Computed values

Q: What does WC give for Ti3Ge (space group Cmcm)?
A: The energy of formation is -0.5 eV/atom.

Q: What does MACE-MPA-0 (machine-learned potential) give for Zr2Ti2Ag (space group Cmmm) (1 + 1 superlattice)?
A: The energy of formation is 0.0 eV/atom.

Q: What does MACE-MPA-0 (machine-learned potential) give for Sc3TiNiPt (space group Pmma) (2 + 2 superlattice)?
A: The energy of formation is -0.5 eV/atom.

Q: What does HSE06 give for Rb2K2ZnCdPbSn (space group Cm) (1 + 1 superlattice)?
A: The energy of formation is -0.2 eV/atom.

Q: What does LDA give for BaMg2AuCd (space group I4mm) (remark: doubtful: it includes the strain energy of another functional's geometry)?
A: The energy of formation is -0.4 eV/atom.

Task: estimate the PBEsol result for Sr2AgHgBi2 (space group P3m1) (1 + 1 superlattice).
Answer: energy of formation -0.6 eV/atom

Q: What does mBEEF give for Hf3Te2Se (space group R32) (remark: doubtful: it includes the strain energy of another functional's geometry)?
A: The energy of formation is -0.8 eV/atom.

Task: estimate the LDA result for Ni2Al3 (space group I4/mmm) (remark: doubtful: it includes the strain energy of another functional's geometry).
Answer: energy of formation -0.5 eV/atom
Measurements on Ni2Al3 (δ, P-3m1) find a formation enthalpy of -282.6 kJ/mol.